Task: estimate the r2SCAN result for tetragonal BaNiIrP2 (I-4m2).
Answer: density of states at the Fermi level 0.67 per eV per atom